Computed values

dissociation of adsorbed SiBr₃Cl into SiBr₂Cl* and Br* on Si-terminated TaSi₂(10-12) was studied in harmonic transition-state theory on RPBE//rev-vdW-DF2 (remark: the reactant is unbound in this method, so this means little), where its base-10 logarithm of the forward reaction rate constant in s⁻¹ at 200 °C equals 6.5, its base-10 logarithm of the forward reaction rate constant in s⁻¹ at 300 °C equals 7.6 and its base-10 logarithm of the forward reaction rate constant in s⁻¹ at 400 °C equals 8.4.
SiH₄* dissociation to SiH₃* + H* on Si/Ir(111) with 7.8 Si atoms/nm² (supercell area of 1.03 nm²) was studied in harmonic transition-state theory on r2SCAN+rVV10//rev-vdW-DF2 (remark: the same calculation in rev-vdW-DF2 missed its lab check on clean surfaces' barriers), where its base-10 logarithm of the forward reaction rate constant in s⁻¹ at 200 °C equals 9.2, its base-10 logarithm of the forward reaction rate constant in s⁻¹ at 300 °C equals 9.6, its base-10 logarithm of the forward reaction rate constant in s⁻¹ at 400 °C equals 9.9, its log10 of the reverse reaction rate per site in s⁻¹ at unit coverages and 300 °C equals -0.8 and its log10 γ at 300 °C, γ = reaction probability per gas-surface collision equals -2.2.
Within harmonic transition-state theory on r2SCAN+rVV10//rev-vdW-DF2, *CH₃CH(CH₃)OH → *CH₃CH(CH₂)OH + *H over Ni(111) (remark: the same calculation in rev-vdW-DF2 missed its lab check on barriers) is found to have a base-10 logarithm of the forward reaction rate constant in s⁻¹ at 200 °C of 4.7, a base-10 logarithm of the forward reaction rate constant in s⁻¹ at 300 °C of 6.0, a base-10 logarithm of the forward reaction rate constant in s⁻¹ at 400 °C of 6.9, a log10 of the reverse reaction rate per site in s⁻¹ at unit coverages and 300 °C of 6.9 and a log10 γ at 300 °C, γ = reaction probability per gas-surface collision of -3.1.
Within harmonic transition-state theory on RPBE//rev-vdW-DF2, the conversion of adsorbed CH₃C and adsorbed oxygen into adsorbed CH₂C and adsorbed OH on Cu(111) is found to have a log10(k_f/s⁻¹) at 200 °C, per site at unit coverages of 3.9, a log10(k_f/s⁻¹) at 300 °C, per site at unit coverages of 5.4, a log10(k_f/s⁻¹) at 400 °C, per site at unit coverages of 6.5 and a log10 of the reverse reaction rate per site in s⁻¹ at unit coverages and 300 °C of 3.6.
the reaction AlBrCl(a) → AlCl(a) + Br(a) on Al-terminated γ-TiAl(110) was studied in harmonic transition-state theory on r2SCAN+rVV10//rev-vdW-DF2 (remark: the same calculation in rev-vdW-DF2 missed its lab check on barriers; the slab's lower magnetic state isn't used), where its base-10 logarithm of the forward reaction rate constant in s⁻¹ at 200 °C equals 9.3, its base-10 logarithm of the forward reaction rate constant in s⁻¹ at 300 °C equals 9.9, its base-10 logarithm of the forward reaction rate constant in s⁻¹ at 400 °C equals 10.3 and its log10 of the reverse reaction rate per site in s⁻¹ at unit coverages and 300 °C equals 11.4.
Within harmonic transition-state theory on r2SCAN+rVV10//rev-vdW-DF2, COOH* → CO* + OH* on W(110) (remark: the same calculation in rev-vdW-DF2 missed its lab check on barriers) is found to have a base-10 logarithm of the forward reaction rate constant in s⁻¹ at 200 °C of 8.7, a base-10 logarithm of the forward reaction rate constant in s⁻¹ at 300 °C of 9.5, a base-10 logarithm of the forward reaction rate constant in s⁻¹ at 400 °C of 10.0 and a log10 of the reverse reaction rate per site in s⁻¹ at unit coverages and 300 °C of -2.2.
Within harmonic transition-state theory on rev-vdW-DF2, the reaction Ni(EtCp)* → Ni* + (EtCp)* on Al/Ni-terminated NiAl(110) (remark: this method missed its lab check on barriers) is found to have a base-10 logarithm of the forward reaction rate constant in s⁻¹ at 200 °C of -5.3, a base-10 logarithm of the forward reaction rate constant in s⁻¹ at 300 °C of -2.1, a base-10 logarithm of the forward reaction rate constant in s⁻¹ at 400 °C of 0.2 and a log10 of the reverse reaction rate per site in s⁻¹ at unit coverages and 300 °C of 10.4.
CH₃C* → CH₃* + C* on Si-terminated NbSi₂(10-12) was studied in harmonic transition-state theory on RPBE//rev-vdW-DF2 (remark: the surface itself rearranges), where its base-10 logarithm of the forward reaction rate constant in s⁻¹ at 200 °C equals -9.2, its base-10 logarithm of the forward reaction rate constant in s⁻¹ at 300 °C equals -5.3, its base-10 logarithm of the forward reaction rate constant in s⁻¹ at 400 °C equals -2.5 and its log10 of the reverse reaction rate per site in s⁻¹ at unit coverages and 300 °C equals -1.9.
CCCC* → 2 C2* on Si-terminated CoSi₂(111) was studied in harmonic transition-state theory on r2SCAN+rVV10//rev-vdW-DF2 (remark: the same calculation in rev-vdW-DF2 missed its lab check on barriers; the surface itself rearranges), where its base-10 logarithm of the forward reaction rate constant in s⁻¹ at 200 °C equals 5.1, its base-10 logarithm of the forward reaction rate constant in s⁻¹ at 300 °C equals 6.6, its base-10 logarithm of the forward reaction rate constant in s⁻¹ at 400 °C equals 7.7 and its log10 of the reverse reaction rate per site in s⁻¹ at unit coverages and 300 °C equals 7.7.
the reaction Co(CH2CHCH2)* → Co* + CH2CHCH2* on Co/Si-terminated CoSi(100) precovered with 15.4 Si per nm² (supercell area of 1.17 nm²) was studied in harmonic transition-state theory on optB88-vdW//rev-vdW-DF2 (remark: the same calculation in rev-vdW-DF2 missed its lab check on clean surfaces' barriers; the surface itself rearranges; the layer rearranges into a higher form than its reference, and a lower one may exist), where its base-10 logarithm of the forward reaction rate constant in s⁻¹ at 200 °C equals 3.2, its base-10 logarithm of the forward reaction rate constant in s⁻¹ at 300 °C equals 4.9, its base-10 logarithm of the forward reaction rate constant in s⁻¹ at 400 °C equals 6.2 and its log10 of the reverse reaction rate per site in s⁻¹ at unit coverages and 300 °C equals -4.8.
the reaction CH3CH2CH2C* → CH3CH2CHC* + H* on Rh(111) was studied in harmonic transition-state theory on r2SCAN+rVV10//rev-vdW-DF2 (remark: the same calculation in rev-vdW-DF2 missed its lab check on barriers; the slab's lower magnetic state isn't used), where its base-10 logarithm of the forward reaction rate constant in s⁻¹ at 200 °C equals 7.0, its base-10 logarithm of the forward reaction rate constant in s⁻¹ at 300 °C equals 8.1, its base-10 logarithm of the forward reaction rate constant in s⁻¹ at 400 °C equals 8.8 and its log10 of the reverse reaction rate per site in s⁻¹ at unit coverages and 300 °C equals 6.6.
Within harmonic transition-state theory on optB88-vdW//rev-vdW-DF2, *COOH → *COH + *O over Ru(0001) (remark: the same calculation in rev-vdW-DF2 missed its lab check on barriers) is found to have a base-10 logarithm of the forward reaction rate constant in s⁻¹ at 200 °C of 0.9, a base-10 logarithm of the forward reaction rate constant in s⁻¹ at 300 °C of 3.0, a base-10 logarithm of the forward reaction rate constant in s⁻¹ at 400 °C of 4.5 and a log10 of the reverse reaction rate per site in s⁻¹ at unit coverages and 300 °C of -4.3.
Within harmonic transition-state theory on optB88-vdW//rev-vdW-DF2, the reaction AlI* → Al* + I* on Al-terminated θ-CuAl2(001) (remark: the same calculation in rev-vdW-DF2 missed its lab check on barriers) is found to have a base-10 logarithm of the forward reaction rate constant in s⁻¹ at 200 °C of 11.6, a base-10 logarithm of the forward reaction rate constant in s⁻¹ at 300 °C of 11.7, a base-10 logarithm of the forward reaction rate constant in s⁻¹ at 400 °C of 11.7, a log10 of the reverse reaction rate per site in s⁻¹ at unit coverages and 300 °C of 10.0 and a log10 γ at 300 °C, γ = reaction probability per gas-surface collision of 0.0.
the reaction Ta((CH3)3CN)(N(CH3)2)(NH)* → Ta((CH3)3CN)(HN(CH3)2)N* on N-terminated ε-TaN(10-11) was studied in harmonic transition-state theory on r2SCAN+rVV10//rev-vdW-DF2 (remark: the same calculation in rev-vdW-DF2 missed its lab check on barriers), where its base-10 logarithm of the forward reaction rate constant in s⁻¹ at 200 °C equals -4.3, its base-10 logarithm of the forward reaction rate constant in s⁻¹ at 300 °C equals -1.4, its base-10 logarithm of the forward reaction rate constant in s⁻¹ at 400 °C equals 0.7 and its log10 of the reverse rate constant in s⁻¹ at 300 °C equals 4.4.
the reaction Mo(N(CH3)2)2* + H* → Mo(N(CH3)2)* + HN(CH3)2* on Si-terminated Mo5Si3(110) was studied in harmonic transition-state theory on optB88-vdW//rev-vdW-DF2 (remark: the same calculation in rev-vdW-DF2 missed its lab check on barriers; the saddle is only one stage's, and another may be higher; DFT didn't follow the whole path), where its log10(k_f/s⁻¹) at 200 °C, per site at unit coverages equals 2.7, its log10(k_f/s⁻¹) at 300 °C, per site at unit coverages equals 4.6, its log10(k_f/s⁻¹) at 400 °C, per site at unit coverages equals 6.0 and its log10 of the reverse reaction rate per site in s⁻¹ at unit coverages and 300 °C equals 7.6.
Within harmonic transition-state theory on r2SCAN+rVV10//rev-vdW-DF2, the reaction AlH2(N(CH3)2)* → AlH(N(CH3)2)* + H* on Al/Ir-terminated IrAl(110) (remark: the same calculation in rev-vdW-DF2 missed its lab check on barriers; a bond is so stretched that an adsorbate may be little more than its pieces) is found to have a base-10 logarithm of the forward reaction rate constant in s⁻¹ at 200 °C of 12.2, a base-10 logarithm of the forward reaction rate constant in s⁻¹ at 300 °C of 12.4, a base-10 logarithm of the forward reaction rate constant in s⁻¹ at 400 °C of 12.6 and a log10 of the reverse reaction rate per site in s⁻¹ at unit coverages and 300 °C of 10.1.
the surface reaction CH₃NH₂* → CH₃NH* + H* on the Si-terminated MnP-type RhSi(011) surface (axes b < a < c) was studied in harmonic transition-state theory on optB88-vdW//rev-vdW-DF2 (remark: the same calculation in rev-vdW-DF2 missed its lab check on barriers), where its base-10 logarithm of the forward reaction rate constant in s⁻¹ at 200 °C equals 6.0, its base-10 logarithm of the forward reaction rate constant in s⁻¹ at 300 °C equals 7.2, its base-10 logarithm of the forward reaction rate constant in s⁻¹ at 400 °C equals 8.1, its log10 of the reverse reaction rate per site in s⁻¹ at unit coverages and 300 °C equals 5.4 and its log10 γ at 300 °C, γ = reaction probability per gas-surface collision equals 0.0.
*AlF₂ → *AlF + *F over Mo(111) was studied in harmonic transition-state theory on rev-vdW-DF2 (remark: this method missed its lab check on barriers), where its base-10 logarithm of the forward reaction rate constant in s⁻¹ at 200 °C equals 6.3, its base-10 logarithm of the forward reaction rate constant in s⁻¹ at 300 °C equals 7.6, its base-10 logarithm of the forward reaction rate constant in s⁻¹ at 400 °C equals 8.5 and its log10 of the reverse reaction rate per site in s⁻¹ at unit coverages and 300 °C equals 10.4.
the reaction CH3* → CH2* + H* on Ni-terminated δ-Ni2Si(100) (axes b < a < c) was studied in harmonic transition-state theory on r2SCAN+rVV10//rev-vdW-DF2 (remark: the same calculation in rev-vdW-DF2 missed its lab check on barriers; the saddle has no imaginary mode on a rigid slab), where its base-10 logarithm of the forward reaction rate constant in s⁻¹ at 200 °C equals 6.1, its base-10 logarithm of the forward reaction rate constant in s⁻¹ at 300 °C equals 7.3, its base-10 logarithm of the forward reaction rate constant in s⁻¹ at 400 °C equals 8.2 and its log10 of the reverse reaction rate per site in s⁻¹ at unit coverages and 300 °C equals 10.6.
the reaction SiN(CH3)2* → N(CH3)2* + Si* on Si-terminated PtSi(011) (axes b < a < c) was studied in harmonic transition-state theory on r2SCAN+rVV10//rev-vdW-DF2 (remark: the same calculation in rev-vdW-DF2 missed its lab check on barriers), where its base-10 logarithm of the forward reaction rate constant in s⁻¹ at 200 °C equals 10.5, its base-10 logarithm of the forward reaction rate constant in s⁻¹ at 300 °C equals 11.0, its base-10 logarithm of the forward reaction rate constant in s⁻¹ at 400 °C equals 11.3 and its log10 of the reverse reaction rate per site in s⁻¹ at unit coverages and 300 °C equals 7.5.
Within harmonic transition-state theory on optB88-vdW//rev-vdW-DF2, hydrogen transfer from adsorbed SiHCl to the Si-terminated HfSi(210) surface (b < c < a setting) to form adsorbed SiCl (remark: the same calculation in rev-vdW-DF2 missed its lab check on barriers) is found to have a base-10 logarithm of the forward reaction rate constant in s⁻¹ at 200 °C of 8.7, a base-10 logarithm of the forward reaction rate constant in s⁻¹ at 300 °C of 9.5, a base-10 logarithm of the forward reaction rate constant in s⁻¹ at 400 °C of 10.0 and a log10 of the reverse reaction rate per site in s⁻¹ at unit coverages and 300 °C of 11.2.
the reaction Ru(tmm)* → Ru(CH2C(CH)CH2)* + H* on Al-terminated RuAl(100) (tmm: trimethylenemethane) was studied in harmonic transition-state theory on RPBE//rev-vdW-DF2 (remark: the barrier may be too low, as DFT didn't follow the whole path), where its base-10 logarithm of the forward reaction rate constant in s⁻¹ at 200 °C equals -4.8, its base-10 logarithm of the forward reaction rate constant in s⁻¹ at 300 °C equals -1.8, its base-10 logarithm of the forward reaction rate constant in s⁻¹ at 400 °C equals 0.3 and its log10 of the reverse reaction rate per site in s⁻¹ at unit coverages and 300 °C equals 4.5.
O–Si bond cleavage in adsorbed SiO, leaving O* and Si*, on CoAl(110) with mixed Al/Co termination was studied in harmonic transition-state theory on r2SCAN+rVV10//rev-vdW-DF2 (remark: the same calculation in rev-vdW-DF2 missed its lab check on barriers; the slab's lower magnetic state isn't used), where its base-10 logarithm of the forward reaction rate constant in s⁻¹ at 200 °C equals 8.9, its base-10 logarithm of the forward reaction rate constant in s⁻¹ at 300 °C equals 9.6, its base-10 logarithm of the forward reaction rate constant in s⁻¹ at 400 °C equals 10.0, its log10 of the reverse reaction rate per site in s⁻¹ at unit coverages and 300 °C equals 8.8 and its log10 γ at 300 °C, γ = reaction probability per gas-surface collision equals 0.0.
Within harmonic transition-state theory on r2SCAN+rVV10//rev-vdW-DF2, the surface reaction MoNBr(ads) → MoBr(ads) + N(ads) on the Mo/N termination of β-Mo₂N(001) (remark: the same calculation in rev-vdW-DF2 missed its lab check on barriers; the surface itself rearranges) is found to have a base-10 logarithm of the forward reaction rate constant in s⁻¹ at 200 °C of 4.1, a base-10 logarithm of the forward reaction rate constant in s⁻¹ at 300 °C of 5.6, a base-10 logarithm of the forward reaction rate constant in s⁻¹ at 400 °C of 6.7 and a log10 of the reverse reaction rate per site in s⁻¹ at unit coverages and 300 °C of 10.5.
Within harmonic transition-state theory on optB88-vdW//rev-vdW-DF2, the reaction Sc(Me-amd)2* → Sc(Me-amd)* + Me-amd* on Al/Sc-terminated Al3Sc(111) (Me-amd: N,N'-dimethylacetamidinate) (remark: the same calculation in rev-vdW-DF2 missed its lab check on barriers) is found to have a base-10 logarithm of the forward reaction rate constant in s⁻¹ at 200 °C of 0.1, a base-10 logarithm of the forward reaction rate constant in s⁻¹ at 300 °C of 2.1, a base-10 logarithm of the forward reaction rate constant in s⁻¹ at 400 °C of 3.5 and a log10 of the reverse reaction rate per site in s⁻¹ at unit coverages and 300 °C of 8.3.
Within harmonic transition-state theory on RPBE//rev-vdW-DF2, dissociation of adsorbed CH₃C into CH₂C* and H* on Al-terminated Al₃Ta(110) is found to have a base-10 logarithm of the forward reaction rate constant in s⁻¹ at 200 °C of -0.3, a base-10 logarithm of the forward reaction rate constant in s⁻¹ at 300 °C of 1.9, a base-10 logarithm of the forward reaction rate constant in s⁻¹ at 400 °C of 3.5 and a log10 of the reverse reaction rate per site in s⁻¹ at unit coverages and 300 °C of 6.7.
the reaction TiCpN* + H* → TiN* + CpH* on N/Ti-terminated TiN(100) was studied in harmonic transition-state theory on r2SCAN+rVV10//rev-vdW-DF2 (remark: the same calculation in rev-vdW-DF2 missed its lab check on barriers; only an estimate, as no saddle converged), where its log10(k_f/s⁻¹) at 200 °C, per site at unit coverages equals -12.4, its log10(k_f/s⁻¹) at 300 °C, per site at unit coverages equals -7.9, its log10(k_f/s⁻¹) at 400 °C, per site at unit coverages equals -4.7 and its log10 of the reverse reaction rate per site in s⁻¹ at unit coverages and 300 °C equals 11.8.
Within harmonic transition-state theory on optB88-vdW//rev-vdW-DF2, dissociation of adsorbed CH₃CH(CH₃)CH₃ into CH₃CH(CH₂)CH₃* and H* on Al-terminated Al₃Ti(110) (remark: the same calculation in rev-vdW-DF2 missed its lab check on barriers) is found to have a base-10 logarithm of the forward reaction rate constant in s⁻¹ at 200 °C of -4.6, a base-10 logarithm of the forward reaction rate constant in s⁻¹ at 300 °C of -1.7, a base-10 logarithm of the forward reaction rate constant in s⁻¹ at 400 °C of 0.4, a log10 of the reverse reaction rate per site in s⁻¹ at unit coverages and 300 °C of 3.2 and a log10 γ at 300 °C, γ = reaction probability per gas-surface collision of -13.5.
dissociation of adsorbed CH₂NH₂ into CH₂NH* and H* on Si-terminated NiSi₂(111) was studied in harmonic transition-state theory on r2SCAN+rVV10//rev-vdW-DF2 (remark: the same calculation in rev-vdW-DF2 missed its lab check on barriers), where its base-10 logarithm of the forward reaction rate constant in s⁻¹ at 200 °C equals 1.8, its base-10 logarithm of the forward reaction rate constant in s⁻¹ at 300 °C equals 3.5, its base-10 logarithm of the forward reaction rate constant in s⁻¹ at 400 °C equals 4.8 and its log10 of the reverse reaction rate per site in s⁻¹ at unit coverages and 300 °C equals 4.3.
dissociation of adsorbed SiH₃Br into SiH₃* and Br* on Si-terminated Mo₃Si(110) was studied in harmonic transition-state theory on RPBE//rev-vdW-DF2 (remark: it probably has a faster way to split), where its base-10 logarithm of the forward reaction rate constant in s⁻¹ at 200 °C equals 10.5, its base-10 logarithm of the forward reaction rate constant in s⁻¹ at 300 °C equals 10.9, its base-10 logarithm of the forward reaction rate constant in s⁻¹ at 400 °C equals 11.1, its log10 of the reverse reaction rate per site in s⁻¹ at unit coverages and 300 °C equals 11.0 and its log10 γ at 300 °C, γ = reaction probability per gas-surface collision equals 0.0.
Within harmonic transition-state theory on optB88-vdW//rev-vdW-DF2, the reaction CoCp(CO)2* + H* → Co(CO)2* + CpH* on Co(0001) (remark: the same calculation in rev-vdW-DF2 missed its lab check on barriers; only an estimate, as no saddle converged) is found to have a log10(k_f/s⁻¹) at 200 °C, per site at unit coverages of -10.5, a log10(k_f/s⁻¹) at 300 °C, per site at unit coverages of -6.3, a log10(k_f/s⁻¹) at 400 °C, per site at unit coverages of -3.4 and a log10 of the reverse reaction rate per site in s⁻¹ at unit coverages and 300 °C of -2.1.
Hf(HCl)NCl₂* dissociation into HfNCl₂* and HCl* on the Hf/N-terminated HfN(100) surface was studied in harmonic transition-state theory on rev-vdW-DF2 (remark: this method missed its lab check on barriers; freeing the products takes more than this barrier; a reactant or product has no intact minimum), where its base-10 logarithm of the forward reaction rate constant in s⁻¹ at 200 °C equals 11.7, its base-10 logarithm of the forward reaction rate constant in s⁻¹ at 300 °C equals 11.9 and its base-10 logarithm of the forward reaction rate constant in s⁻¹ at 400 °C equals 12.0.